DFT results

We ran r2SCAN on L10 IrMn in P4/mmm, tetragonal and found that its density is 15.14 g/cm³, its cohesive energy is 5.65 eV/atom and its states at Fermi level is 0.465 per eV per atom. We ran r²SCAN+U on Ni₂Mg₃F₁₂ in R3, rhombohedral and found that its density is 3.76 g/cm³ and its energy above competing phases is 36 meV/atom. When UThN₂ in R3̄m, rhombohedral is calculated with PBE, the density is 13.10 g/cm³, the energy above competing phases is 20 meV/atom, the cohesive energy is 7.17 eV/atom and the states at Fermi level is 1.15 per eV per atom. We ran r2SCAN on Nb₂CrMgO₆ in R3, rhombohedral and found that its density is 5.44 g/cm³, its energy above competing phases is 188 meV/atom, its cohesive energy is 6.05 eV/atom and its states at Fermi level is 0.35 per eV per atom.